Calculated properties

| Compound | Symmetry | Case | Theory | Remark | Result |
|---|---|---|---|---|---|
| ordered ZnSe₀.₂₅S₀.₇₅ | P-43m | P replacing S, atomically ordered alloy | hybrid DFT (HSE06) | not checked against measurements | highest stable charge 1 e; lowest stable charge -1 e |
| ordered Mg₀.₅Zn₀.₅O | Pmc2₁ | Be replacing Mg, atomically ordered alloy | r²SCAN with HSE06 band edges | - | highest stable charge 1 e; lowest stable charge 0.00 e |
| Pb2ZrTiO6 | R3m | Al on Ti's site | r²SCAN with HSE06 band edges | this method missed its lab check | highest stable charge 1 e |
| ordered Ga₀.₇₅Al₀.₂₅P | P-43m | W interstitial defect, atomically ordered alloy | hybrid DFT (HSE06) | a lower state may be missing; a charge may not be stable; this method missed its lab check | highest stable charge 3 e |
| ceria (CeO₂) | - | Ti replacing Ce | r²SCAN with HSE06 band edges | a further charge may be stable; this method missed its lab check | highest stable charge 3 e |